Within HSEsol, a sheet of As4Se3S3 (remark: doubtful) is found to have an ionization energy of 6.27 eV.

F substituting for O (F_O) (next to 2 Ge and 1 Zr) in orthorhombic Zr2TiGeO8 (Pmmm) (substituted fraction x = 1/24) was studied in LDA (remark: doubtful), where its net spin moment of the cell equals 0.000 μB and its largest spin moment on one atom equals 0.000 μB.

Within PET-OMat-S (machine-learned potential), a neutral Te vacancy in Hf3S2Se3Te (P3m1) (36-atom cell, from the pure elements) (remark: doubtful: it includes the strain energy of another functional's geometry) is found to have a formation energy of 2.14 eV.

Within HSE06@PBE, the trigonal Cd3S2Se(11-20) surface (P3m1) (8.5 Å slab) is found to have an electron affinity of 4.20 eV.